Computed values

LAK on r2SCAN geometries run on amorphous InGaZnO4, O atom (neighbours Ga at 1.84 Å (which has 4 O), Zn at 2.06 Å (5 O), In at 2.10 Å (5 O); 3.33 Å from the defect) at an O vacancy (charge +1; the missing O was bonded to 3 In and 1 Zn; nearest metals Zn at 1.8 Å, In at 2.2 Å, In at 2.4 Å, In at 2.5 Å and Zn at 3.0 Å) (remark: not checked against measurements; a learned potential made the glass; this form is never the stable one in HSE06) finished: contact hyperfine parameter for O-17 = -33.8 MHz, ¹⁷O hyperfine coupling Axx (smallest-magnitude principal value) = -24.2 MHz, ¹⁷O HFC tensor principal value of intermediate magnitude = -24.4 MHz, principal value of A(¹⁷O) with the largest magnitude = -52.7 MHz